{"compound": "diffusion of S along the Σ9 (114)[1-10] symmetric tilt grain boundary of fcc Ir", "method": "DFT (PBEsol)", "remark": "the same calculation in r2SCAN missed its lab check", "E(substitutional S) − E(most stable S state there) [eV]": 0.38, "energy of the S–vacancy complex on Ir sites above the most stable S configuration there [eV]": 0.52, "excess energy of interstitial or interstitialcy S over the most favorable S state there [eV]": 0.00}